Simulation summary

G0W0 with spin-orbit coupling gives Al₂SbAs (space group P4̄m2) a computed E_g of 1.4 eV.

r²SCAN+rVV10 gives AsS₃ (211) (space group I2₁3) (remark: may be polar) a specific surface energy of 0.4 J/m2.

DFT (r2SCAN) predicts that Sc3GeN2 (space group P63/mmc) has a volume of 14 Å³/atom.

r²SCAN+rVV10 predicts that BiTlCs₂Se₃ (space group P1̄) has a Wulff-averaged surface energy of 0.23 J/m2, a Wulff area fraction of the main facet family of 14 %, a flatness of the minimum-surface-energy crystal shape of 1.26, an elongation of the equilibrium morphology of 1.04, a Wulff crystal sphericity of 0.93 and a formation energy E_f of 5 nm NPs of -0.800 eV atom⁻¹.

DFT (r2SCAN) gives CrNa₂O₄ (space group Fddd) a bulk modulus B_0 of 42 GPa.

DFT (r2SCAN) gives antiferroelectric orthorhombic HfPbO₃ (001) a specific surface energy of 0.9 J/m2.

DFT-PBEsol predicts that the (210) surface of V6NiGe (space group Pm-3) has a specific surface energy of 2.8 J/m2.

DFT (r2SCAN) gives Ge₇Si (111) (space group P4̄3m) (remark: may be polar) a specific surface energy of 1.3 J/m2.